First-principles data

Task: estimate the r2SCAN+rVV10 result for rhombohedral AlCdSSb (R3m, rhombohedral).
Answer: vibrational free energy (50 K) 34 meV/atom, vibrational free energy (100 K) 29 meV/atom, vibrational free energy (200 K) 9 meV/atom, vibrational free energy (298 K) -22 meV/atom, vibrational free energy (600 K) -158 meV/atom and vibrational free energy (1000 K) -397 meV/atom

Q: What does r2SCAN+rVV10 give for tetragonal ordered Mg<sub>0.25</sub>Cd<sub>0.25</sub>Zn<sub>0.5</sub>Se (I-42m, tetragonal)?
A: The vibrational free energy (50 K) is 28 meV/atom, the vibrational free energy (100 K) is 23 meV/atom, the vibrational free energy (200 K) is 1 meV/atom, the vibrational free energy (298 K) is -32 meV/atom, the vibrational free energy (600 K) is -176 meV/atom and the vibrational free energy (1000 K) is -427 meV/atom.

Task: estimate the r2SCAN+U result for tetragonal O<sub>4</sub>V<sub>2</sub>Zn (I4<sub>1</sub>/a, tetragonal).
Answer: vibrational free energy (50 K) 70 meV/atom, vibrational free energy (100 K) 69 meV/atom, vibrational free energy (200 K) 63 meV/atom, vibrational free energy (298 K) 49 meV/atom, vibrational free energy (600 K) -28 meV/atom and vibrational free energy (1000 K) -186 meV/atom

Q: What does r2SCAN meta-GGA give for orthorhombic CuH<sub>4</sub>Na<sub>2</sub>O<sub>4</sub> (Pna2<sub>1</sub>, orthorhombic)?
A: The vibrational free energy (50 K) is 147 meV/atom, the vibrational free energy (100 K) is 146 meV/atom, the vibrational free energy (200 K) is 138 meV/atom, the vibrational free energy (298 K) is 123 meV/atom, the vibrational free energy (600 K) is 48 meV/atom and the vibrational free energy (1000 K) is -99 meV/atom.

Task: estimate the r2SCAN meta-GGA result for anatase HfO<sub>2</sub> (I4<sub>1</sub>/amd, tetragonal).
Answer: vibrational free energy (50 K) 66 meV/atom, vibrational free energy (100 K) 64 meV/atom, vibrational free energy (200 K) 55 meV/atom, vibrational free energy (298 K) 37 meV/atom, vibrational free energy (600 K) -52 meV/atom and vibrational free energy (1000 K) -225 meV/atom

Q: What does r2SCAN meta-GGA give for monoclinic Cu<sub>2</sub>S<sub>3</sub>Sr<sub>2</sub> (C2/m, monoclinic)?
A: The vibrational free energy (50 K) is 30 meV/atom, the vibrational free energy (100 K) is 26 meV/atom, the vibrational free energy (200 K) is 5 meV/atom, the vibrational free energy (298 K) is -26 meV/atom, the vibrational free energy (600 K) is -164 meV/atom and the vibrational free energy (1000 K) is -407 meV/atom.

Q: What does r2SCAN meta-GGA give for Mn2Ru(CN)6 (P-31m)?
A: The vibrational free energy (50 K) is 102 meV/atom, the vibrational free energy (100 K) is 101 meV/atom, the vibrational free energy (200 K) is 92 meV/atom, the vibrational free energy (298 K) is 76 meV/atom, the vibrational free energy (600 K) is -5 meV/atom and the vibrational free energy (1000 K) is -164 meV/atom.

Q: What does r2SCAN meta-GGA give for Ba3Zr2TiO9 (P-3m1)?
A: The vibrational free energy (50 K) is 54 meV/atom, the vibrational free energy (100 K) is 52 meV/atom, the vibrational free energy (200 K) is 40 meV/atom, the vibrational free energy (298 K) is 19 meV/atom, the vibrational free energy (600 K) is -82 meV/atom and the vibrational free energy (1000 K) is -273 meV/atom.

Q: What does r2SCAN meta-GGA give for cubic AgF<sub>6</sub>Se (Fm-3m, cubic)?
A: The vibrational free energy (50 K) is 38 meV/atom, the vibrational free energy (100 K) is 33 meV/atom, the vibrational free energy (200 K) is 14 meV/atom, the vibrational free energy (298 K) is -15 meV/atom, the vibrational free energy (600 K) is -145 meV/atom and the vibrational free energy (1000 K) is -376 meV/atom.

Task: estimate the r2SCAN+rVV10 result for tetragonal GdKTe<sub>4</sub> (P4/nbm, tetragonal).
Answer: vibrational free energy (50 K) 17 meV/atom, vibrational free energy (100 K) 9 meV/atom, vibrational free energy (200 K) -22 meV/atom, vibrational free energy (298 K) -64 meV/atom, vibrational free energy (600 K) -238 meV/atom and vibrational free energy (1000 K) -530 meV/atom

Task: estimate the r2SCAN meta-GGA result for hexagonal CN<sub>2</sub>O<sub>2</sub>Y<sub>2</sub> (P6<sub>3</sub>/mmc, hexagonal).
Answer: vibrational free energy (50 K) 86 meV/atom, vibrational free energy (100 K) 85 meV/atom, vibrational free energy (200 K) 77 meV/atom, vibrational free energy (298 K) 61 meV/atom, vibrational free energy (600 K) -19 meV/atom and vibrational free energy (1000 K) -178 meV/atom

Q: What does r2SCAN meta-GGA give for AgSn4(PO4)6 (P-1)?
A: The vibrational free energy (50 K) is 91 meV/atom, the vibrational free energy (100 K) is 89 meV/atom, the vibrational free energy (200 K) is 81 meV/atom, the vibrational free energy (298 K) is 66 meV/atom, the vibrational free energy (600 K) is -10 meV/atom and the vibrational free energy (1000 K) is -163 meV/atom.